1. reaction Co(acac)2(g) + 2/3 Si3H8(g) → CoSi2(s) + 6/5 CH2CCCCH2(g) + 4 CO(g) + 109/15 H2(g), acac: acetylacetonate: r2SCAN+rVV10//rev-vdW-DF2 (remark: this method missed its lab check, putting depositions too far uphill) electronic reaction energy 10.32 eV, reaction free energy with each gas at 1 bar (200 °C) 1.79 eV, reaction free energy with each gas at 1 bar (300 °C) 0.33 eV, reaction free energy with each gas at 1 bar (400 °C) -1.14 eV
2. reaction HfF4(g) + 1/2 Si2Cl6(g) + 7/2 H2(g) → HfSi(s) + 3 HCl(g) + 4 HF(g): rev-vdW-DF2 (remark: this method missed its lab check, putting depositions too far uphill) electronic reaction energy 6.94 eV, reaction free energy with each gas at 1 bar (200 °C) 5.82 eV, reaction free energy with each gas at 1 bar (300 °C) 5.54 eV, reaction free energy with each gas at 1 bar (400 °C) 5.26 eV
3. deposition of solid W by W(C6H6)2(g) + 6 H2O2(g) → W(s) + C6H6(g) + 6 CO2(g) + 9 H2(g): rev-vdW-DF2 (remark: this method missed its lab check, putting depositions too far uphill) electronic reaction energy -17.60 eV, reaction free energy with each gas at 1 bar (200 °C) -24.42 eV, reaction free energy with each gas at 1 bar (300 °C) -25.50 eV, reaction free energy with each gas at 1 bar (400 °C) -26.58 eV
4. reaction 1.085 W(s) + O3(g) → 0.06383 W17O47(s): rev-vdW-DF2 (remark: not checked against measurements) electronic reaction energy -10.59 eV, reaction free energy with each gas at 1 bar (200 °C) -9.59 eV, reaction free energy with each gas at 1 bar (300 °C) -9.39 eV, reaction free energy with each gas at 1 bar (400 °C) -9.20 eV
5. reaction 1/2 [Cu(Me-amd)]2(g) + 1/8 O2(g) → Cu(s) + 3/4 HMe-amd(g) + 1/4 CH3NC(CH3)NCO(g), HMe-amd: N,N'-dimethylacetamidine, Me-amd: N,N'-dimethylacetamidinate: RPBE//rev-vdW-DF2 (remark: this method missed its lab check, putting depositions too far uphill) electronic reaction energy -0.81 eV, reaction free energy with each gas at 1 bar (200 °C) -1.20 eV, reaction free energy with each gas at 1 bar (300 °C) -1.28 eV, reaction free energy with each gas at 1 bar (400 °C) -1.36 eV
6. reaction Mo(N(CH3)2)4(g) + 5/2 N2H4(g) → MoN(s) + 8 HCN(g) + 13 H2(g): optB88-vdW//rev-vdW-DF2 (remark: this method missed its lab check, putting depositions too far uphill) electronic reaction energy 10.86 eV, reaction free energy with each gas at 1 bar (200 °C) -3.71 eV, reaction free energy with each gas at 1 bar (300 °C) -6.06 eV, reaction free energy with each gas at 1 bar (400 °C) -8.44 eV
7. reaction Ru(tmm)(CO)3(g) + Al(CH3)3(g) → RuAl(s) + 2 CH3CCH(g) + 3 CO(g) + 3/2 H2(g) + CH4(g), tmm: trimethylenemethane: rev-vdW-DF2 (remark: this method missed its lab check, putting depositions too far uphill) electronic reaction energy 4.38 eV, reaction free energy with each gas at 1 bar (200 °C) 0.36 eV, reaction free energy with each gas at 1 bar (300 °C) -0.37 eV, reaction free energy with each gas at 1 bar (400 °C) -1.09 eV
8. the reaction Pt(MeCp)(CH3)3(g) + 3/4 HCHO(g) → Pt(s) + cyclo[C(CH2)CHCHCHCH](g) + 3/2 C2H2(g) + 3/4 CO(g) + 17/4 H2(g): RPBE//rev-vdW-DF2 (remark: this method missed its lab check, putting depositions too far uphill) electronic reaction energy 4.76 eV, reaction free energy with each gas at 1 bar (200 °C) 0.29 eV, reaction free energy with each gas at 1 bar (300 °C) -0.44 eV, reaction free energy with each gas at 1 bar (400 °C) -1.18 eV
9. reaction 5 HfBr4(g) + 8 SiHCl3(g) + 10 H2(g) → Hf5Si4(s) + 4 SiCl4(g) + 20 HBr(g) + 8 HCl(g): RPBE//rev-vdW-DF2 (remark: this method missed its lab check, putting depositions too far uphill) electronic reaction energy 26.70 eV, reaction free energy with each gas at 1 bar (200 °C) 20.93 eV, reaction free energy with each gas at 1 bar (300 °C) 19.80 eV, reaction free energy with each gas at 1 bar (400 °C) 18.70 eV
10. reaction Rh(hfac)(CO)2(g) + 5/2 H2(g) + 5 O2(g) → Rh(s) + 7 CO2(g) + 6 HF(g), hfac: hexafluoroacetylacetonate: optB88-vdW//rev-vdW-DF2 (remark: this method missed its lab check, putting depositions too far uphill) electronic reaction energy -24.32 eV, reaction free energy with each gas at 1 bar (200 °C) -27.06 eV, reaction free energy with each gas at 1 bar (300 °C) -27.69 eV, reaction free energy with each gas at 1 bar (400 °C) -28.33 eV
11. reaction MoO2Br2(g) + 5/3 BH3(g) → Mo(s) + 2/3 BBr3(g) + BH2OH(g) + H2O(g): r2SCAN+rVV10//rev-vdW-DF2 (remark: this method missed its lab check, putting depositions too far uphill) electronic reaction energy -2.34 eV, reaction free energy with each gas at 1 bar (200 °C) -2.03 eV, reaction free energy with each gas at 1 bar (300 °C) -2.02 eV, reaction free energy with each gas at 1 bar (400 °C) -2.00 eV
12. the reaction Co(acac)2(g) + Si2H6(g) → Co(s) + 2 SiH3OC(CH3)(CHC(CH3)(O))(g), acac: acetylacetonate: r2SCAN+rVV10//rev-vdW-DF2 (remark: this method missed its lab check, putting depositions too far uphill) electronic reaction energy -0.83 eV, reaction free energy with each gas at 1 bar (200 °C) -0.88 eV, reaction free energy with each gas at 1 bar (300 °C) -0.90 eV, reaction free energy with each gas at 1 bar (400 °C) -0.92 eV
13. the reaction Ru(PhEt)(chd)(g) + 1/2 O2(g) → Ru(s) + PhEt(g) + C6H6(g) + H2O(g), PhEt: ethylbenzene, chd: 1,3-cyclohexadiene: r2SCAN+rVV10//rev-vdW-DF2 (remark: this method missed its lab check, putting depositions too far uphill) electronic reaction energy -3.31 eV, reaction free energy with each gas at 1 bar (200 °C) -4.55 eV, reaction free energy with each gas at 1 bar (300 °C) -4.80 eV, reaction free energy with each gas at 1 bar (400 °C) -5.05 eV
14. reaction Co(acac)3(g) + 1/3 Si3H8(g) → CoSi(s) + 9/2 C2H4(g) + 6 CO(g) + 17/6 H2(g), acac: acetylacetonate: rev-vdW-DF2 (remark: this method missed its lab check, putting depositions too far uphill) electronic reaction energy 9.69 eV, reaction free energy with each gas at 1 bar (200 °C) -0.17 eV, reaction free energy with each gas at 1 bar (300 °C) -1.98 eV, reaction free energy with each gas at 1 bar (400 °C) -3.77 eV